Computed values

Calculations on WMo2O6 (space group P3m1) with PBE yield a calculated smallest direct gap of 1.281 eV.
Calculations on trigonal ordered Mg0.25Cd0.25Zn0.5S (space group #156) with AM05 yield a calculated smallest direct gap of 1.554 eV.
With r2SCAN, we obtain for cubic tribarium tungstate (Ba3WO6) (space group #225) a calculated smallest direct gap of 3.166 eV.
With PBE, we obtain for orthorhombic HfWO5 (space group #31) ((010)-plane biaxial strain: +1%, cell clamped out of plane) a calculated smallest direct gap of 0.807 eV.
With HSE06@PBE, we obtain for rhombohedral yttrium orthoaluminate (YAlO3) (space group #167) (+1.5% (0001) biaxial strain) a calculated smallest direct gap of 6.772 eV.
Calculations on monoclinic Tl3Cu5O4 (space group #8) with PBEsol yield a calculated smallest direct gap of 0.388 eV.
Calculations on trigonal ordered MgS0.5Se0.5 (space group #156) (at a pressure of 2 GPa) with GW (G₀W₀@PBE) yield a calculated smallest direct gap of 4.357 eV.
Calculations on tetragonal Na2CdSnO4 (space group #119) (at a pressure of 3 GPa) with PBEsol+D3(BJ) yield a calculated smallest direct gap of 1.861 eV.
Calculations on hexagonal barium chloride with GW (G₀W₀@PBE) yield a calculated smallest direct gap of 6.738 eV.
With HSE06@PBE, we obtain for orthorhombic Pb2SbNbO6 (space group #38) a calculated smallest direct gap of 3.171 eV.
With PBEsol, we obtain for orthorhombic Sr2SnTiO6 (space group #38) a calculated smallest direct gap of 2.925 eV.
Calculations on lonsdaleite (carbon) with PW91 yield a calculated smallest direct gap of 5.001 eV. As measured, C (diamond) has a smallest direct gap of 7.3 eV (E0' transition).